DFT results

Sn diffusion along the Σ7 (21-30)[0001] symmetric tilt grain boundary in hcp Ru | PBEsol (remark: the same calculation in r2SCAN missed its lab check) | vacancy-mediated migration barrier of substitutional Sn on Ru sites along [0001], as an Sn–vacancy pair: 2.63 eV | vacancy-mediated migration barrier of substitutional Sn on Ru sites along [4-510], as an Sn–vacancy pair: 3.72 eV | energy barrier for Sn interstitial or interstitialcy migration along [0001]: 2.12 eV | energy barrier for Sn interstitial or interstitialcy migration along [4-510]: 3.66 eV